First-principles data

r2SCAN+rVV10 predicts that Zr2HS3Cl3 in Cm, No. 8 has a heat of formation of -1.63 eV per atom.
r2SCAN gives KYO2 in Fd-3m a heat of formation of -2.97 eV per atom.